We ran MS-B86bl on the monoclinic TcRb$_{2}$Br$_{2}$I$_{4}$(110) surface in C2/m, #12 (12.3 Å film) and found that its mean density of states in a window of roughly ±0.2 eV centred on E$_{F}$ is 1.424 states/eV per atom.